DFT results

C on Si's site with added F near the interface of nitrided SiO2 on the polar faces of 4H-SiC, d = 3.2 Å into 4H-SiC, interface 1, 4H-SiC (0001) (Si face)/nitrided SiO2 / HSE (remark: one site in one model) / spin-only total magnetic moment of the supercell, charge state 0 1 μ_B / largest atomic Hirshfeld spin population, on C, charge state 0 0.63 μ_B